## Ge4Si3C (space group P3m1), (11-20) surface, 3.8 Å film
PET-OMAD-S (machine-learned potential) results
surface energy σ: 0.82 J/m²

## HfCaO₂Te (space group I4mm), (100) facet, 5.7 Å thick layer
MACE-MPA-0+D3(BJ) (machine-learned potential) results
surface energy σ: 1.47 J/m²